Computed values

crystal  space group  case  method  remark  result  measured
ScCu2Si2  I4/mmm, #139  -  r2SCAN  -  ΔHf -0.53 eV/atom  -
ZrTaN3  R-3  wavelength: 355, thickness: 2000, diameter: 80, bias: 5, gap: HSE06, bands: semilocal, electron mobility: 31.5, hole mobility: 14.5  HSE06, with r2SCAN's spin-orbit correction  with an input set by hand  calculated band gap energy Eg of the photodiode material 2.65 eV  -
LaYGa2O6  R3, #146  -  r2SCAN  -  calculated band gap 4.56 eV  -
CoO(OH)  Pnma, #62  (100) surface, no spin  r2SCAN+rVV10  -  ionization potential 4.28 eV  -
Mg2Hg  P6222, #180  -  r2SCAN  -  ratio of the second-largest to the largest principal plasma energy 1; flat-surface absorptance averaged over the solar spectrum 16 %; luminous transmittance in daylight (10 nm film) 18 %; plasmonic figure of merit −ε′/ε″ at 300 nm 3.36; reflectivity at 300 nm 83 %; absolute reflectance anisotropy between polarizations at 300 nm 1 points  -
Be2PoTe  I-42d, #122  temperature: 300  r2SCAN+rVV10  -  r2SCAN-BTE phonon thermal conductivity at 300 K, maximised over all directions 29.78 W/m-K; average lattice thermal conductivity κL at 300 K without isotope scattering (Boltzmann transport equation, r2SCAN) 34.60 W/m-K; Γ_4ph/Γ_total of heat-carrying phonons at 300 K (r2SCAN, BTE) 7.5 %; cutoff MFP giving half of the total lattice thermal conductivity at 300 K by the BTE with the r2SCAN meta-GGA 162.4 nm; phononic thermal conductivity κph parallel to the crystallographic a axis at 300 K from the BTE at the r2SCAN level 29.78 W/m-K; BTE-calculated b-direction phonon thermal conductivity κph at 300 K in r2SCAN 29.78 W/m-K  -
Co6Ni9Ga  P-6m2  -  r2SCAN  -  crystal density 9.18 g cm⁻³; E_compound − E_competing phases 66 meV per atom; cohesive energy (E_coh) 4.59 eV/atom; total DOS at the Fermi energy 0.82 per eV per atom  -
Cu3Sn2Si3P6  I-43m, #217  (110) surface  PBEsol  may be polar  specific surface energy 0.92 J/m^2  -
LiMgAgSi  F-43m, #216  -  r2SCAN+rVV10  -  crystal density 4.45 g cm⁻³; cohesive energy (E_coh) 2.97 eV/atom; total DOS at the Fermi energy 0.115 per eV per atom  -
ScSbSe3  R3m, #160  -  HSE06  -  calculated minimum direct energy gap 1.10 eV  -
Sn2TeS  Pmn21  temperature: 900, bands: hse06, carriers: holes, doping: 19  r2SCAN's bands fitted to HSE06's (with spin-orbit coupling)  -  Eg used (HSE06+SOC) 0.80 eV  -
Fe5Co2Ni  P4/mmm, #123  -  r2SCAN  -  ΔHf -0.13 eV/atom  -
LiGaGeO4  R3  carriers: electrons  HSE06 with spin-orbit coupling where it matters  -  conduction-band effective mass 0.44 mₑ  -
Ti2Be3Si  R-3m  -  r2SCAN  -  bulk modulus B0 146 GPa  -
Ba2GaBi2P2  Cccm, #66  -  r2SCAN+rVV10  -  magnetic moment per atom 0.00 μ_B/atom  -
Rb3As4OCl6F7  P1  (010) surface  r2SCAN  -  specific surface energy 0.09 J/m^2  -
Bi2Hg3O6  R-3c, #167  -  HSE06  -  calculated band gap 3.46 eV  -
K4Ni3F10  I4/mmm, #139  -  r2SCAN+U  -  bulk modulus B0 69 GPa  -
Fe2ZnAl3  Amm2, #38  no spin  r2SCAN  -  ΔHf -0.07 eV/atom  -
BaCuO2(O2)  P-1, #2  (011) surface  r2SCAN+U  -  specific surface energy 0.35 J/m^2  -
pyrite-type MnSe2  -  -  r2SCAN  -  crystal density 5.38 g cm⁻³; E_compound − E_competing phases 47 meV per atom; cohesive energy (E_coh) 3.39 eV/atom  -
KBaFeWO5F  Imm2, #44  -  r2SCAN+U  -  ΔHf -2.54 eV/atom  -
InSn2SbO8  Immm, #71  -  r2SCAN  -  volume 12.2 A^3/atom  -
GaAl3As4  Pmn21, #31  -  r2SCAN+rVV10  -  crystal density 4.12 g cm⁻³; E_compound − E_competing phases 11 meV per atom; cohesive energy (E_coh) 3.87 eV/atom  -
Nb2B2C  R-3m, #166  -  anisotropic Eliashberg theory in r2SCAN  -  superconducting transition temperature from anisotropic Eliashberg theory with the r2SCAN functional 12.0 K  -
Bi2Ti2O7  P31  -  r2SCANh  -  low-frequency dielectric constant 98.6  Bi2Ti2O7 (Fd-3m): static permittivity = 104
CdZn3Sb2Te3  P2221, #17  -  r2SCAN+rVV10  -  volume 31.1 A^3/atom  -
LiCaCuSiS4  P21/c, #14  -  r2SCAN  -  ion-clamped dielectric constant (r²SCAN) 5.10  -
Ir3Ga3Ge4  Im-3m  (111) surface  r2SCAN  -  vacuum work function 4.55 eV  -
ZrCoBi  F-43m, #216  -  r2SCAN with the gap of HSE06, with independent particles  -  k_film(365 nm) 3.48; 365 nm refractive index (RI) of the film 3.82  -
LiGaTi2O6  R3, #146  -  r2SCANh  without LO-TO splitting  maximum zone-center phonon frequency (no LO-TO splitting) 772 cm-1  -
LiAl2F7  C2/c  -  r2SCAN  -  shear modulus 59 GPa; elastic modulus (E) 132 GPa  -